Computed values

[r2SCAN+SOC] V6CSb [R-3]: density of states within about 0.2 eV of the Fermi level = 0.890 states/eV per atom
[GGA-PBEsol] D019 MoCo3 [P63/mmc], -3% uniaxial strain along [1-100], other dimensions held: density of states within about 0.2 eV of the Fermi level = 0.879 states/eV per atom, spin polarisation near the Fermi level = 2.99 %, largest spin moment on one atom = 0.269 μB, energy relative to the unstrained cell = 17.06 meV/atom, uniaxial stress, positive in tension = -16.80 GPa